Computed values

DFT-PBEsol run on L12 Fe3Ga (Pm-3m), Be substituting for Fe, 16.7% Be finished: density of states within about 0.4 eV of the Fermi energy = 0.679 states/eV per atom, spin polarization around the Fermi energy = -43.94 %, total magnetization of the cell = 10.12 μ_B, largest atomic spin magnetic moment = 2.108 μ_B
r²SCAN+SOC run on NbIr (P4/mmm, #123), Ge-for-Ir substitution (GeIr), 1 in every 16 substituted finished: density of states within about 0.4 eV of the Fermi energy = 0.743 states/eV per atom
DFT (r2SCAN) run on Mg6ZnGa (Amm2) finished: density of states within about 0.4 eV of the Fermi energy = 0.323 states/eV per atom
LAK run on Ti6AlAs2 (P31m, #157), neutral Al-on-As antisite defect (AlAs), 27-atom supercell finished: density of states within about 0.4 eV of the Fermi energy = 0.654 states/eV per atom
hybrid DFT (HSE06) run on Y7ScSi8 (C2/m, #12), distant pair finished: density of states within about 0.4 eV of the Fermi energy = 0.409 states/eV per atom
hybrid DFT (HSE06) run on V5MoFe2 (I4/mmm, #139) finished: density of states within about 0.4 eV of the Fermi energy = 0.400 states/eV per atom, Hill-averaged shear modulus GH = 117.1 GPa, polycrystalline Young's modulus (Hill) = 302.8 GPa, elastic stiffness coefficient c11 = 488.8 GPa, elastic stiffness coefficient c12 = 119.3 GPa, elastic stiffness coefficient c13 = 123.6 GPa
WC run on Mn2Pd3Ag6 (C2/m, #12) finished: density of states within about 0.4 eV of the Fermi energy = 0.387 states/eV per atom, spin polarization around the Fermi energy = -27.31 %, largest atomic spin magnetic moment = 4.159 μ_B
DFT (r2SCAN) run on RhPtGe (F-43m), neutral Pt-on-Rh antisite, 24-atom cell finished: density of states within about 0.4 eV of the Fermi energy = 0.304 states/eV per atom
r²SCAN+D3(BJ)-ATM run on 2H-niobium(IV) selenide finished: density of states within about 0.4 eV of the Fermi energy = 0.706 states/eV per atom
hybrid DFT (HSE06) run on AuCu4 (C2/m, #12) finished: density of states within about 0.4 eV of the Fermi energy = 0.216 states/eV per atom
hybrid DFT (HSE06) run on LaCuO3 (R-3c, #167), Ba-for-La substitution (BaLa), 1 in every 8 substituted finished: density of states within about 0.4 eV of the Fermi energy = 0.156 states/eV per atom
vdW-DF2 run on Ti3PtSe6 (R-3, #148), neutral interstitial O atom (O_i), 30-atom supercell (remark: doubtful: the average over energy may be far from the value at the Fermi level itself, and can even change the other way) finished: density of states within about 0.4 eV of the Fermi energy = 0.555 states/eV per atom
MS-B86bl run on ScNi2Al2 (P4/nmm, #129) finished: density of states within about 0.4 eV of the Fermi energy = 0.633 states/eV per atom
AM05 run on Co2ZrSi2 (I4/mmm, #139) finished: density of states within about 0.4 eV of the Fermi energy = 0.591 states/eV per atom
vdW-DF-cx run on 1T-zirconium(IV) telluride, Ba-for-Zr substitution (BaZr), 1 in every 9 substituted finished: density of states within about 0.4 eV of the Fermi energy = 0.354 states/eV per atom
SOGGA run on Ti5Ta3N4 (P4mm, #99), Cl-for-N substitution (ClN) (site 4 of 4), 1 in every 16 substituted finished: density of states within about 0.4 eV of the Fermi energy = 0.744 states/eV per atom